DFT results

[LAK on r²SCAN geometries] a-GaZnO (Ga:Zn = 5:1), Ga atom (bonded to 4 O; to 5 O without the defect; 3.02 Å from the defect) at interstitial H (charge -1; as H on metal; nearest metals Ga at 1.6 Å, Ga at 1.6 Å, Ga at 2.9 Å, Ga at 3.0 Å and Ga at 3.3 Å) (remark: such values missed their lab check; a learned potential made the glass; usually not the lowest form at this charge): ⁷¹Ga quadrupolar coupling constant C_Q = -14.0 MHz
[DFT-r2SCAN] amorphous In-Ga oxide (In:Ga = 1:5), Ga atom (bonded to 4 O; 2.63 Å from the defect) at interstitial H (charge -1; as H on metal; nearest metals Ga at 1.5 Å, Ga at 2.2 Å, Ga at 2.6 Å, Ga at 3.2 Å and Ga at 3.3 Å) (remark: such values missed their lab check; a learned potential made the glass; usually not the lowest form at this charge): ⁷¹Ga quadrupolar coupling constant C_Q = 27.8 MHz, electric field gradient asymmetry parameter = 0.84
[LAK on r²SCAN geometries] a-InGaZnO (In:Ga:Zn = 1:4:1), Ga atom (bonded to 4 O; 2.75 Å from the defect) at interstitial H (charge -1; as a hydroxyl; nearest metals Ga at 2.2 Å, Ga at 2.7 Å, Ga at 2.7 Å, Ga at 2.8 Å and In at 3.0 Å) (remark: such values missed their lab check; a learned potential made the glass; metals trap two of the electrons, and in HSE06 such forms are almost never as stable as charge +1; includes a lasting rearrangement of the glass): ⁷¹Ga quadrupolar coupling constant C_Q = -16.9 MHz
[HSE06 on r²SCAN geometries] amorphous-phase Ga2O3, Ga atom (bonded to 4 O; to 5 O without the defect; 2.19 Å from the defect) at an O vacancy holding two H (charge 0; as two H on metals; the missing O was bonded to 3 Ga; nearest metals Ga at 1.9 Å, Ga at 2.2 Å, Ga at 2.6 Å, Ga at 2.7 Å and Ga at 2.9 Å) (remark: such values missed their lab check; a learned potential made the glass): ⁷¹Ga quadrupolar coupling constant C_Q = 29.1 MHz
[HSE06 on r²SCAN geometries] a-InGaZnO (In:Ga:Zn = 2:3:1), Ga atom (bonded to 5 O; 3.97 Å from the defect) at an O vacancy holding one H (charge -1; as H on metal; the missing O was bonded to 3 In; nearest metals In at 1.8 Å, In at 2.3 Å, In at 2.5 Å, Zn at 2.9 Å and Ga at 3.0 Å) (remark: such values missed their lab check; a learned potential made the glass; metals trap two of the electrons, and in HSE06 such forms are almost never as stable as charge +1): ⁷¹Ga quadrupolar coupling constant C_Q = -9.1 MHz
[DFT-r2SCAN] a-InGaO (In:Ga = 1:2), Ga atom (bonded to 5 O; 3.60 Å from the defect) at interstitial H (charge -1; as a hydroxyl; nearest metals Ga at 2.4 Å, In at 2.7 Å, Ga at 2.8 Å, Ga at 3.1 Å and Ga at 3.2 Å) (remark: such values missed their lab check; a learned potential made the glass; metals trap two of the electrons, and in HSE06 such forms are almost never as stable as charge +1; includes a lasting rearrangement of the glass): ⁷¹Ga quadrupolar coupling constant C_Q = 6.6 MHz, electric field gradient asymmetry parameter = 0.72